ordered Sn0.4Si0.2Ge0.4 (space group R3m, No. 160), (0001) biaxial strain, ε = -1.2% | BLYP | calculated band gap 0.00 eV
Ti3Pt2NiSi3 (space group P3m1, No. 156), uniaxial [11-20] strain of +1% | DFT (r2SCAN) | average lateral strain -0.282 %
Rb2GeClBr5 (space group I4mm, No. 107) | hybrid DFT (HSE06) | m_e* 0.44 m0
Na2BaSiSe4 (space group I-42m) | PET-OMat-S (machine-learned potential) (remark: without LO-TO splitting) | maximum zone-center phonon frequency (no LO-TO splitting) 390 cm⁻¹
ordered In0.8Ga0.2N (space group I-4m2, No. 119) | PET-OMAD-S+D3(BJ) (machine-learned potential) | E_f -0.16 eV/atom
TaWV2Se8 (space group Imm2, No. 44), ferromagnetic | r²SCAN+D3(BJ) | mean atomic volume 20.7 Å3/atom
Sc6SnTe4S (space group C2/m, No. 12) | OFR2 | density of states within about 0.4 eV of the Fermi energy 0.537 states/eV per atom
La4Ir3Ge (space group Pmm2) | MACE-MPA-0 (machine-learned potential) | lowest q = 0 optical phonon frequency ν_opt (minus sign if imaginary) 36.28 cm⁻¹
SbP (space group C2/m), at 0.5 GPa | DFT (r2SCAN) | lattice parameter a 11.73 angstrom | unit cell dimension b 3.191 angstrom | unit cell dimension c 6.109 angstrom | calculated density 4.642 g/cm^3 | mean NN distance 2.386 angstrom
Rb2MgIBr3 (space group Immm, No. 71), pressure: 6 GPa | GW (G0W0@HSE06) | calculated band gap 6.26 eV
Cd3ZnS2Te2 (space group P3m1, No. 156) | DFT (r2SCAN) | lowest q = 0 optical phonon frequency ν_opt (minus sign if imaginary) 22.54 cm⁻¹
Mg2HgSe3 (space group C2/m, No. 12) | DFT (LDA) (remark: doubtful: it includes the strain energy of another functional's geometry) | E_f -0.94 eV/atom